First-principles data

TASK predicts that near-interface oxygen vacancy in a-Al2O3/a-InGaZn4O7 (6.4 Å into the a-InGaZn4O7 from interface 1) (remark: one site in one model; a metastable level in HSE06; the glass itself may hold the carrier; a lower structure may be missing; the same calculation in HSE06 missed its lab check) has a trap energy ET − EV for the +2/+1 transition, with respect to the a-InGaZn4O7 valence band of 1.45 eV.
TASK gives interstitial O near the interface of amorphous HfO2 on amorphous InGaZn4O7 (7.1 Å into the amorphous InGaZn4O7 from interface 1, bonded to 1 In + 1 O + 1 Zn at charge 0, bonded to 1 Ga + 1 In + 1 Zn at charge -2) (remark: one site in one model; the glass itself may hold the carrier; the defect moves or rebonds away from this site; not converged with the cell's size; the same calculation in HSE06 missed its lab check) a trap energy ET − EV for the 0/-2 transition, with respect to the a-InGaZn4O7 valence band of 0.56 eV.